Within DFT-PBEsol, Nb2TiTaO8 in Pmmm, no. 47 (remark: doubtful: the cell and its end members may not have kept one structure) is found to have a mixing enthalpy with respect to Pmmm TaNb3O8 and Pmmm TaTi3O8 of 1.143 meV per atom.